DFT results

crystal & space group & case & theory & remark & result \\
\hline
Be17Zr2 & R-3m & neutral Zr vacancy, 38-atom cell & PBEsol & - & density of states within about 0.4 eV of the Fermi level 0.181 states/eV per atom \\
MgTaRu2 & Fm-3m & (110) surface, 4.4 Å film & HLE17 & - & theoretical band gap 0.00 eV \\
(001) NiAl$_{12}$ surface & Im-3 & film thickness 11.2 Å & HSE12s & doubtful: it includes the strain energy of another functional's geometry & surface energy 0.97 J/m2 \\
ordered Ga$_{1.5}$Al$_{1.5}$N$_{2}$P & P3m1 & neutral nitrogen vacancy (site 3 of 4), simulation box of 36 atoms & r²SCAN+D3(BJ)-ATM & - & density of states within about 0.4 eV of the Fermi level 0.111 states/eV per atom \\
ordered Hf$_{0.5}$Ti$_{0.5}$TaO$_{4}$ & Cm & neutral oxygen vacancy (site 7 of 8), 36-atom supercell, referenced to the pure elements & PBEsol & - & defect formation energy 6.08 eV \\
BaLaZn2Si2 & P-3m1 & Mg substituting for Zn, 1 in 8 & WC & doubtful: it includes the strain energy of another functional's geometry & substitution energy 0.59 eV \\
BaCa4Te5 & C2/m & (100) surface, 13.1 Å film & HSE06 & - & electron affinity 3.39 eV \\
Ca$_{2}$ZnNAs & P4/mmm & antimony-for-arsenic substitution, 1 in every 6 substituted & r²SCAN+SOC & - & substitution energy 0.44 eV \\
InSbSSe2 & - & neutral Se-on-In antisite in a sheet, 35-atom cell & r²SCAN+D3(BJ) & doubtful & ionization energy 5.09 eV \\
(100) ordered Ga$_{0.8}$Al$_{0.2}$Sb surface & I-4m2 & film thickness 6.5 Å & HSE06 & - & electron affinity 4.49 eV \\
Zr2MoSi6 & C222 & (001) surface, 13.4 Å film & PBEsol+DMFT & - & largest lasting moment of a d shell in the paramagnet 0.095 μB; largest instantaneous moment of a d shell 1.731 μB; mass enhancement of the quasiparticles 1.024 \\
(010) Fe$_{2}$P$_{2}$O$_{7}$ surface & C2/m & film thickness 11.9 Å & r²SCAN+rVV10 & - & net moment 0.73 μB/atom \\